Computed values

| Formula | Symmetry | System | Functional | Remark | Result |
|---|---|---|---|---|---|
| clean Ge(100)-p(2×2) with buckled dimers | - | I atom (bonded to Ge of the surface) of reacted SiH2I2 (split into H2ISi (on Ge) and I (on Ge)), coverage 0.78 per nm² | r2SCAN on r2SCAN+rVV10 geometries | other products may be lower | Bader charge of I (ground state) -0.38 e; Bader charge of I (with the core hole, counting its charge) 0.16 e; adsorbate's gain of Bader electrons with the core hole (which overstates the charge transfer) 0.39 |
| bare Ir(111) slab | - | I atom (bonded to Hf, and to 3 Ir of the surface) of intact adsorbed HfI4, coverage 0.98 per nm² | r2SCAN on r2SCAN+rVV10 geometries | partly dissociated, with a bond stretched by over 18%; at best metastable, as a reacted form is lower | Bader charge of I (ground state) -0.09 e; Bader charge of I (with the core hole, counting its charge) 0.09 e; adsorbate's gain of Bader electrons with the core hole (which overstates the charge transfer) 0.88 |
| hydroxyl-terminated α-Al2O3(0001) at a bridging OH coverage of 15.3 nm⁻² | - | I atom (in H2ISi; bonded to Si; accepting an H bond from O) of the adsorbed product of the step O-H* + SiH2I2 → O-SiH2I* + HI, coverage 0.73 per nm² | r2SCAN on r2SCAN+rVV10 geometries | the product may have lower forms | Bader charge of I (ground state) -0.63 e; Bader charge of I (with the core hole, counting its charge) 0.10 e; adsorbate's gain of Bader electrons with the core hole (which overstates the charge transfer) 0.16 |
| clean Si(100)-p(2×2) with buckled dimers | - | I atom (bonded to Si of the surface) of reacted SiH2I2 (split into H2ISi (on Si) and I (on Si)), coverage 0.85 per nm² | r2SCAN on r2SCAN+rVV10 geometries | other products may be lower | Bader charge of I (ground state) -0.54 e; Bader charge of I (with the core hole, counting its charge) 0.07 e; adsorbate's gain of Bader electrons with the core hole (which overstates the charge transfer) 0.31 |
| ZnO | P63mc | I on O's site at the prismatic stacking fault on (11-20), with a shift of 1/2[1-101], charge +1 | r²SCAN | - | Bader charge of I (on the site nearest the fault plane) -0.44 e; distance from I to its nearest atom (on the site nearest the fault plane) 2.586 Å; Bader charge of I (far from the fault) -0.40 e; distance from I to its nearest atom (far from the fault) 2.582 Å |
| O(2×2)/Ru(0001) surface with hcp-site O at 1/4 ML coverage | - | I atom (bonded to 3 Ru of the surface; one of 3 alike) of reacted TiI4 (split into ITi (on O and Ru) and 3 × I (on Ru)), coverage 0.99 per nm² | r2SCAN on r2SCAN+rVV10 geometries | other products may be lower | Bader charge of I (ground state) -0.06 e; Bader charge of I (with the core hole, counting its charge) 0.15 e; adsorbate's gain of Bader electrons with the core hole (which overstates the charge transfer) 0.84; range of the initial-state I 3d5/2 shifts over the like atoms (highest less lowest) 0.46 eV |
| a-InGaZnO4 (6.9 OH/nm²) | - | I atom (bonded to Si; accepting 2 H bonds from O) of intact adsorbed SiH2I2, coverage 0.86 per nm² | r2SCAN on r2SCAN+rVV10 geometries | one small patch, and a learned potential made the glass; the surface is metastable, as it has a lower form; at best metastable, as a reacted form is lower | Bader charge of I (ground state) -0.59 e; Bader charge of I (with the core hole, counting its charge) 0.09 e; adsorbate's gain of Bader electrons with the core hole (which overstates the charge transfer) 0.15 |
| α-cristobalite SiO2(101) with 4.9 Q³ silanols/nm² | - | I atom (in HHfI2O; bonded to Hf; one of 2 alike) of the adsorbed product of the step O-HfI3* + H2O → O-HfI2(OH)* + HI (earlier: HfI4 binds at O-H and loses I as HI), coverage 0.61 per nm² | r2SCAN on r2SCAN+rVV10 geometries | the product may have lower forms | Bader charge of I (ground state) -0.56 e; Bader charge of I (with the core hole, counting its charge) 0.15 e; adsorbate's gain of Bader electrons with the core hole (which overstates the charge transfer) 0.14; range of the initial-state I 3d5/2 shifts over the like atoms (highest less lowest) 0.14 eV |